Computed values

Formula, Symmetry, System, Theory, Remark, Defect formation energy [eV]
ordered In0.75Al0.25Sb, Amm2, "neutral aluminum on the indium site (site 2 of 2), 32-atom supercell, referenced to the pure elements", r²SCAN+D3(BJ)-ATM, -, 0.0
BaMo6Te8, R-3, "neutral carbon interstitial, 30-atom supercell, referenced to the pure elements", r2SCAN, -, 2.7
CaAu2Si2, I4/mmm, "neutral Ca vacancy, 25-atom cell, from the pure elements", HSE06, doubtful: it includes the strain energy of another functional's geometry, 3.7
Sc3PdCu8, P3m1, "neutral palladium on the copper site (site 1 of 4), 36-atom supercell, referenced to the pure elements", r²SCAN+SOC, doubtful: it includes the strain energy of another functional's geometry, -0.8
Pt4GaSn, P4/mmm, "neutral Sn vacancy, 24-atom cell, from the pure elements", r2SCAN, -, 3.9
NbSi4C5, P3m1, "neutral carbon-site vacancy (site 5 of 5), 70-atom supercell, referenced to the pure elements", LDA, doubtful: it includes the strain energy of another functional's geometry, 3.7
Hf4Zr2CN5, C2/m, "neutral carbon on the nitrogen site (site 3 of 3), 36-atom supercell, referenced to the pure elements", HSE06, doubtful: it includes the strain energy of another functional's geometry, 1.1
YAgPd6O8, Pm-3, "neutral O interstitial, 32-atom cell, from the pure elements", vdW-DF-cx, doubtful: it includes the strain energy of another functional's geometry, 2.1
Sr2CaSnTe4, P2/m, "neutral calcium-site vacancy, 32-atom supercell, referenced to the pure elements", HSE06, doubtful: it includes the strain energy of another functional's geometry, 5.8
Zr2TaMoC4, P1, "neutral tantalum on the molybdenum site, 32-atom supercell, referenced to the pure elements", r2SCAN, -, -1.8
W4Mo3, R3m, "neutral tungsten-site vacancy (next to 1 Mo and 7 W), Mo-rich case, periodic cell with 28 atoms", HSE06, doubtful: it includes the strain energy of another functional's geometry, 4.2
Ta2Ru3In, P4/mmm, "neutral indium on the ruthenium site (next to 6 Ru and 8 Ta), 24-atom supercell, referenced to the pure elements", PBEsol, -, 2.4